DFT results

Cd5SSe3Te in Imm2 by PET-OMat-S (machine-learned potential) => E_form -0.6 eV per atom
matlockite (PbFCl) in P4/nmm, #129 by PBEsol => cell parameter a 4.065 Å, c-axis lattice parameter 7.185 Å, density ρ 7.318 g/cm3, ⟨d_NN⟩ 2.701 Å, d_min(Cl–first shell) 3.059 Å, first-shell Cl bond distance (max.) 3.565 Å [experiment: a = 4.106, c = 7.23 Å (matlockite), density = 7.05 g/cm³ (matlockite)]
WMoGeSi3 in Cm, +1% biaxial strain in the (001) plane by PBEsol => V/N 14 Å3/atom
Sr2H3I in P-3m1, #164, ε_[1-100] = -2%, uniaxial by LDA => V/N 18 Å3/atom
ordered Sc0.5Ga0.5N in P-4m2, #115, ε_[100] = +1.5%, uniaxial by GW (G0W0 from PBEsol) => calculated VBM–CBM gap 2.9 eV
ZrGeO4 in Cmmm, #65, uniaxial ε_[100] = +3%, ε_⊥ = 0 by PBEsol => ⟨d_NN⟩ 1.977 Å, d_min(O–first shell) 1.957 Å, first-shell O bond distance (max.) 2.120 Å
TaNbO5 in P2/m, #10 by r2SCAN => cell parameter a 3.835 Å, unit-cell edge length b 7.715 Å, c-axis lattice parameter 6.794 Å, density ρ 6.082 g/cm3, ⟨d_NN⟩ 1.930 Å, cell angle beta (conventional cell) 106.0 degrees
CoAgCu4 in Pm, #6 by SevenNet-l3i5 (machine-learned potential) => Hill-averaged shear modulus G_H 41.12 GPa, polycrystalline Young's modulus (Hill) 112.5 GPa